Simulation summary

Q: What does PBE+D3(BJ) give for BeBrCl in Pccm (2:2 superlattice)?
A: The average nearest-neighbor distance around Cl (CN = 2) is 2.037 Å.